- NiAuF6 in P-3, no. 147: DFT (r2SCAN) formation energy -1.48 eV per atom
- CoMn4Hf5 in P4/mmm, no. 123: BLYP (remark: doubtful: it includes the strain energy of another functional's geometry) formation energy -0.21 eV per atom